Calculated properties

Mn$_3$BaO$_4$ in Pmn2$_1$ was studied in r2SCAN+U, where its calculated electronic band gap equals 1.35 eV.
In the lab, MnSe (NaCl type, Fm-3m) shows a band gap of 2.5 eV. Within r²SCAN, MnSe in Pa-3 is found to have a calculated electronic band gap of 2.02 eV.